[rev-vdW-DF2] PO/IrAl(110) with mixed Al/Ir termination: nearest-neighbour O_ads–Al_surf distance = 1.84 Å, nearest-neighbour P_ads–Ir_surf distance = 2.32 Å, nearest-neighbour P_ads–Al_surf distance = 2.54 Å, O–P bond length in the adsorbate = 1.60 Å
[PBEsol on rescaled r2SCAN geometries] Ru in P6₃/mmc, #194, substrate-free layer, 1.07 nm thick, parallel to the (0001) plane, 5 layers of atoms, upper face decorated with ordered oxygen adatoms (7.9 nm⁻²), J ∥ [11̄00], T = 300 K (remark: not checked against measurements): ballistic conductance per unit width at E − EF = -0.2 eV = 18.8 G₀/nm, ballistic conductance per unit width at E − EF = -0.1 eV = 18.6 G₀/nm, ballistic conductance per unit width at E − EF = +0.1 eV = 19.7 G₀/nm, ballistic conductance per unit width at E − EF = +0.2 eV = 20.3 G₀/nm
[RPBE//rev-vdW-DF2] an adlayer of atomic N on Al-terminated γ-TiAl(110), 1.37 nm² cell (remark: not checked against measurements; the surface itself rearranges; may be far too high, as forms that rebuild the surface were set aside): adsorbate formation energy averaged over the layer, 14.6 nm⁻², with the chemical potential set by N₂(g) = -1.17 eV
[r2SCAN-D4//ωB97X-D3(BJ)] gas-phase dissociative ionization e⁻ + Ga(CH2SiMe3)Cl2 → Ga(CH2SiMe3)Cl⁺ + Cl + 2 e⁻ (remark: not checked against measurements): reaction threshold energy from thermochemistry at 0 K = 10.98 eV
[DD-RSH-CAM] periclase (MgO), Arᵢ: nearest-neighbor Ar-Mg distance (charge state 0) = 2.16 Å
[HSE06 on r2SCAN geometries] I2 stacking fault on (0001) in a random wurtzite Al0.917Sc0.083N alloy, segregation not included (remark: the same calculation in r2SCAN missed its lab check): fault energy = 294 mJ/m²
[r2SCAN + Landauer transport] bcc Mo(110) / Sc-terminated C15 Al2Sc(111) junction, bottom-to-top order, commensurate at 14:4 surface unit cells, ≤1.9% strain, close-packed directions aligned (remark: this method missed its lab check on sharp joins of pure metals; an idealized interface): AR = 1.93 fΩ m², electron reflection coefficient R (mean), bottom Mo side incidence = 73.7 %, R̄ for electrons incident from the upper Al₂Sc = 44.0 %, G/A (Landauer) = 0.3051 ×10¹⁵ S/m²
[scalar-relativistic MP2] an isolated pair of neutral K atoms, lowest electronic state found, spin-unrestricted (remark: unlike r2SCAN's): number of excess majority-spin electrons at a distance of 0.2 Å = 4, number of excess majority-spin electrons at a distance of 0.25 Å = 0.00
[PBEsol on HSE06 geometries] B4 ZnO, Znᵢ–N_O, charge +2, spin 1/2, about C1 symmetry, nucleus: Zn with 3 O at 1.91 to 2.00 Å and 1 N at 2.20 Å, 2.2 Å from the atom with the most spin: ⁶⁷Zn quadrupolar coupling constant CQ = 24.6 MHz, net spin within the atom's Voronoi cell = 0.025 electrons
[r2SCAN+rVV10] a-Si₃N₄ surface (4.3 NH₂ nm⁻², 4.3 NH nm⁻²), band of the scissor of NH2 bonded to Si (5 modes per cell), lateral cell size 1.2 nm² (remark: such values missed their lab check in r2SCAN+rVV10; one small patch, and a learned potential made the glass): intensity-weighted ⟨ν̃_harm⟩ = 1554 cm-1, harmonic vibrational frequency upon H-to-D isotopic substitution = 1164 cm-1
[HSE06-D3(BJ)//r2SCAN+rVV10] ZrF₄ in the amorphous phase, reaction Zr* + 4 F* + 2 Sn(acac)2(g) → Zr vacancy + ZrF2(acac)2(g) + 2 SnF(acac)(g) at a top Zr atom (originally bonded to 6 F), lateral cell area of 1.39 nm² (remark: r2SCAN+rVV10 missed its lab check on which materials etch; one site of one small amorphous model): energy of the overall reaction per atom removed = 1.85 eV
[ωB97X-D3(BJ)] gas-phase protolysis Ir(MeCp)(chd) + HCOOH → Ir(HCOO)(chd) + MeCpH, MeCpH: 1-methylcyclopentadiene, chd: 1,3-cyclohexadiene: Ir-O distance (new bond, first product) = 2.16 Å, Mayer bond order of the new Ir-O bond in the first product = 0.81, Ir Hirshfeld charge (first product) = 0.19 e, length of the newly formed H–C bond in the second product = 1.11 Å, Mayer bond order between the newly bonded H and C atoms in the second product = 0.92
[r2SCAN] diamond (C), O_C–Ge_C, defect charge of 0 (remark: such values missed their lab check): average initial-state C 1s core-level shift (CLS, binding-energy scale) from pristine bulk for 2 atoms in the shell 3.0 Å from the defect center, lower in value of the shell's 2 environments = -0.21 eV, mean C 1s BE shift vs. defect-free bulk in the initial-state approximation (3 atoms 3.0 Å from the defect centre, higher-valued of 2 groups at this distance) = 0.18 eV, initial-state C 1s core-level binding energy shift relative to the pristine crystal for an atom 3.4 Å from the defect center = 0.24 eV
[ωB97X-D3(BJ)] gaseous HfCp2Br2, name: dibromobis(cyclopentadienyl)hafnium: zero-point energy = 4.719 eV
[r2SCAN+rVV10] amorphous Al3O3N, one Ar atom (remark: not checked against measurements; a learned potential made the glass; in some cells one of the path's saddles is unconfirmed, so the barrier may be too low, or a lower path may be missing): median Ea for permeation (highest transition state on the easiest route through the glass vs. the free gas, n = 5 cells) = 5.53 eV, zero-point-corrected permeation barrier (maximum along the most favorable pathway through the glass, referenced to the isolated gas-phase species, median of 5 simulation cells) = 5.56 eV, median Ea for diffusion (highest transition state on the easiest route through the glass vs. the most stable site, n = 5 cells) = 3.45 eV, diffusion activation barrier ED with zero-point vibrational energy (deepest well to the highest point on the easiest path through the amorphous matrix, median for 5 cells) = 3.45 eV
[harmonic transition-state theory on r2SCAN+rVV10//rev-vdW-DF2] the reaction NiF2* → NiF* + F* on Ni/Si-terminated NiSi(111) (remark: the same calculation in rev-vdW-DF2 missed its lab check on barriers; a bond is so stretched that an adsorbate may be little more than its pieces; the saddle has no imaginary mode on a rigid slab; the surface itself rearranges; the barrier may be too low, as DFT didn't follow the whole path): log10 of the reverse reaction rate per site in s⁻¹ at unit coverages and 300 °C = 0.4
[r2SCAN+rVV10//rev-vdW-DF2] C2H5 adsorbed on Si-terminated C49-TiSi2(021) (axes a < c < b) (remark: the same calculation in rev-vdW-DF2 missed its lab check): formation energy with CH₄(g) and H₂(g) as reference states = 0.41 eV
[rev-vdW-DF2 on r2SCAN+rVV10 geometries] hydrogenated amorphous Si network (H₁₂Si₁₀₈) in which 10% of the atoms are H, reaction Si-Si + H2O → Si-OH + H-Si of one molecule with one Si-Si bond, at the bond with the lowest-energy activated complex found (remark: barely checked against measurements; a learned potential made the glass; probably about 0.2 eV too low, to judge by coupled cluster on molecules): activation energy relative to the molecule's lowest-energy state next to the bond = 1.19 eV
[PBEsol] Ti₆O in P3̄1c, #163, after r2SCAN structural relaxation: areal ballistic conductance for transport normal to the (0001) plane = 0.341 ×10¹⁵ S/m², areal ballistic conductance for transport normal to the (101̄0) plane = 0.278 ×10¹⁵ S/m², areal ballistic conductance for transport normal to the (112̄0) plane = 0.280 ×10¹⁵ S/m², areal ballistic conductance for transport normal to the (101̄1) plane = 0.288 ×10¹⁵ S/m²
[r2SCAN-D4//ωB97X-D3(BJ)] gaseous PtI2, name: platinum diiodide (remark: not checked against measurements; probably a little low, as the bonds to iodine come out too short): vertical electron affinity = 3.13 eV, vertical electron detachment energy of the anion = 3.29 eV
[r2SCAN] a-In–Ga–Zn–O with cation ratio In:Ga:Zn = 1:2:1, Ga atom (bonded to 5 O; 3.72 Å from the defect) at interstitial H (charge -1; as a hydroxyl; nearest metals Ga at 2.4 Å, In at 2.5 Å, Ga at 3.0 Å, In at 3.3 Å and Ga at 3.3 Å) (remark: not checked against measurements; a learned potential made the glass; metals trap two of the electrons, and in HSE06 such forms are almost never as stable as charge +1; includes a lasting rearrangement of the glass; without the cell's charged background, about 0.2 eV higher per unit of positive charge; with the core hole its sign may differ): initial-state Ga 1s core-level shift (CLS) from the mean Ga binding energy in the defect-free film = -0.28 eV, initial-state Ga 1s core-level binding energy shift relative to the same atom in the defect-free structure = -0.03 eV
[LAK on r2SCAN geometries] a-In-Ga-O (cation ratio In:Ga = 1:5), H atom (of a hydroxyl; nearest O at 0.967 and 2.27 Å; its O has Ga at 1.89 Å (which has 4 O), Ga at 2.00 Å (5 O)) at interstitial H (charge +1; as a hydroxyl; nearest metals Ga at 2.5 Å, Ga at 2.5 Å, Ga at 2.7 Å, Ga at 2.8 Å and Ga at 3.1 Å) (remark: such values missed their lab check, which had only other elements; a learned potential made the glass): ²H quadrupole coupling C_Q (eQV_zz/h) = 0.291 MHz, asymmetry parameter η of the electric field gradient tensor = 0.07
[LAK on r2SCAN geometries] amorphous In-Ga-Zn oxide (In:Ga:Zn = 5:1:6), Zn atom (bonded to 5 O at 1.89 to 2.49 Å), defect-free, quenched sample 3 (remark: such values missed their lab check; a learned potential made the glass): ⁶⁷Zn quadrupole coupling C_Q (eQV_zz/h) = 33.2 MHz
[r2SCAN+rVV10] vacancy-compensated Al-doped Pca2₁ ZrO₂, Al on 6.25% of cation sites and vacancies on 1.56% of O sites, Zr₃₀Al₂O₆₃ SQS supercell, one configuration, matched to the polar phase's (001) plane at -3% biaxial strain, own lowest-energy orientation: volume/cation = 33.14 Å³, in-plane film stress, averaged over the two in-plane directions (tensile > 0) = -4.7 GPa
[transition-state theory on r2SCAN+rVV10] a-SiO₂ with a surface OH coverage of 4.1 per nm², reaction Si(OH)(OtBu)3 → C12H27O4Si* + H* (by O-H scission, opening one of the surface's Si-O bonds; Si(OH)(OtBu)3 = tris(tert-butoxy)(hydroxy)silane), cell footprint 1.45 nm², gas pressure set to 10 Pa (remark: this method missed its lab check on sticking probabilities; one patch of a glass that a learned potential made; the product can fall back, so it assumes a further step that takes 1 s; the slab has a lower form): log10 of the net rate per site in s⁻¹ at 150 °C, ignoring competing reactions = -1.6, log10 of the net rate per site in s⁻¹ at 250 °C, ignoring competing reactions = -2.0, log10 of the net rate per site in s⁻¹ at 350 °C, ignoring competing reactions = -4.3, log10 of the net rate per site in s⁻¹ at 450 °C, ignoring competing reactions = -5.9
[r2SCAN-D4/SMD//B3LYP-D4] the aqueous cleavage of the Si-N bond of Si(OSiH3)2(NH2)-NHSiH3 (a cluster model of silicon oxynitride) by HF2⁻, 3 further explicit waters, etchant at 1 mol/L, associative path (remark: this method missed its lab check): reactant-complex free energy at 25 °C, referenced to the free reactants = 25.1 kJ/mol, G_rel of the 1st TS (forming Si–F bond, 25 °C, zero at separated reactants) = 32.9 kJ/mol, G(first intermediate, adduct) − G(separated reactants) at 25 °C = -31.0 kJ/mol, ΔG‡(TS2) with respect to the separated reactants for Si–F bond formation at 25 °C = 5.6 kJ/mol, free energy of intermediate 2 (an adduct) with respect to the isolated reactants at 25 °C = -30.0 kJ/mol, G(TS3, H transfer) − G(isolated reactants) at 25 °C = -11.5 kJ/mol
[B3LYP-D4/C-PCM with no outer waters] uncharged aqueous species [Mg(OH)₂(H₂O)₄], distorted coordination octahedron, total spin 0: largest harmonic wavenumber = 3841 cm-1
[r2SCAN+rVV10] tetragonal (P42/nmc) HfO2 with uncompensated vacancies on 1.56% of the O sites, stress-free, Hf32O63 cell: volume/cation = 32.88 Å³
[ωB97M-V//ωB97X-D3(BJ)] OH elimination from gaseous SnF₂(OH)⁺ yielding SnF₂⁺ (remark: not checked against measurements): 0 K dissociation energy = 3.23 eV
[CCSD(T)//PBE0-D3(BJ)] the gas-phase reaction Fe(MeCp)2 → Fe(MeCp) + MeCp (remark: not checked against measurements; a ground state's spin is unsure; a large T1 diagnostic): BDE_298 = 492.1 kJ/mol
[r2SCAN] a C dangling bond (backed by three Si) near the interface of Al2O3 on 4H-SiC(0001), 1.0 Å into the 4H-SiC from interface 2, the C face, (000-1), of 4H-SiC against Al2O3, total charge +1, reaction: among the atoms of C-H + H on an anion, a step that breaks C-H, O-Al and O-H and forms C-H, O-H and Al-O (remark: one path at one site in one model; a more direct path may be much lower; not checked against measurements): energy of the transition state relative to the neutral dangling bond alone, H2 in the gas and a hole at the valence edge of 4H-SiC = -0.69 eV
[LDA] wurtzite AlN with Sc on 33.3% of the cation sites, (0001) film at -2% biaxial strain, one quasi-random Al32Sc16N48 cell, uniform polarization reversal through the layered hexagonal structure (remark: not checked against measurements): polarization switching barrier = 325.5 meV per formula unit, energy offset of the reversed-polarization state from the starting state, without dopant migration = 1.2 meV per formula unit